Calculated properties

At the PBE0-D3(BJ)/SMD//B3LYP-D4 level, the aqueous oxidation of the Si-Si bond of Si(OH)3-SiH2BH3⁻ (a cluster model of boron-doped silicon) by H2O2 (3 additional explicit water molecules, 1 M etchant, stepwise oxidation) (remark: this method missed its lab check; the change with temperature is unreliable; a lower path may exist) shows a log10(k_Eyring/s⁻¹) per bond at 80 °C with 1 mol/L etchant of -5.1.

According to PBE0-D3(BJ)/SMD//B3LYP-D4, the aqueous cleavage of the Ga-As bond of GaCl2(H2O)-AsH2 (a cluster model of GaAs) by HF (3 further explicit waters, etchant at 1 mol/L, a path on which the metal first binds the new group) (remark: this method missed its lab check; the change with temperature is unreliable; the metal has fewer neighbors than in many solids, so may react far more easily than its film; the metal may hold too few waters; ωB97M-V's barriers on metals are below measured ones) has a log10(k_Eyring/s⁻¹) per bond at 80 °C with 1 mol/L etchant of 5.8.

According to LC-ωPBE-D3(BJ)/SMD//B3LYP-D4, the aqueous cleavage of the Si-N bond of Si(OH)3-NH2 (a cluster model of silicon nitride) by F⁻ (3 further explicit waters, etchant at 1 mol/L, associative path) (remark: this method missed its lab check; the change with temperature is unreliable; ωB97M-V's Si-N barriers are far below those from measured etch rates) has a log10(k_Eyring/s⁻¹) per bond at 80 °C with 1 mol/L etchant of 3.6.

According to ωB97M-V/C-PCM//B3LYP-D4, acid hydrolysis of the Si–C bond in the low-k organosilicate cluster model SiF3-CH3 by aqueous H3O⁺ (explicit solvation by 4 further H2O, 1 mol dm⁻³ etchant, by an associative mechanism) (remark: this method missed its lab check; the change with temperature is unreliable; probably too high, as the hydronium must stay beside the bond) has a log10(k_Eyring/s⁻¹) per bond at 80 °C with 1 mol/L etchant of -15.9 and a log10(k_Eyring/s⁻¹) per bond at 160 °C with 1 mol/L etchant of -12.5.